Computed values

Compound  Symmetry  Theory  Remark  Result
Cs3Pr2PmSe6  No. 12  HSE06  4f levels left out  computed least direct gap 2.93 eV
SiP2S6  No. 146  r2SCAN+rVV10  -  computed least direct gap 2.17 eV
Nd2MoTe4O14  No. 2  HSE06  4f levels left out  computed least direct gap 4.69 eV; computed band gap with spin-orbit coupling 4.40 eV; computed least direct gap with spin-orbit coupling 4.67 eV
BaAgF4  No. 140  HSE06  -  computed least direct gap 3.17 eV
C13H8F2O  C2/c  HSE06  -  computed least direct gap 4.05 eV; computed band gap with spin-orbit coupling 4.05 eV
Lu2PuO6  No. 71  r²SCAN  -  computed least direct gap 0.55 eV; computed band gap with spin-orbit coupling 0.39 eV
RbSrYCl6  No. 163  HSE06  -  computed least direct gap 6.87 eV; computed band gap with spin-orbit coupling 6.83 eV
LiMnO(PO4)  No. 2  HSE06  -  computed least direct gap 2.82 eV
Ta3PoI7  No. 156  r2SCAN+rVV10  -  computed least direct gap 0.58 eV; computed band gap with spin-orbit coupling 0.47 eV
(NH4)2MoO4  No. 12  HSE06  -  computed least direct gap 6.11 eV; computed band gap with spin-orbit coupling 5.97 eV
C10H14N2O3  No. 2  HSE06  -  computed least direct gap 2.88 eV; computed band gap with spin-orbit coupling 2.88 eV
Ce2(CN2)N2  No. 164  r²SCAN  -  computed least direct gap 1.27 eV